At the r2SCAN level, HfPdAu in I4mm shows a G of 66.5 GPa, a Young's modulus of 177 GPa, a Poisson's ratio (μ) of 0.33, a ρ of 15.2 g cm⁻³, a bulk modulus under hydrostatic loading of 177 GPa and a universal anisotropy factor AU of 1.4.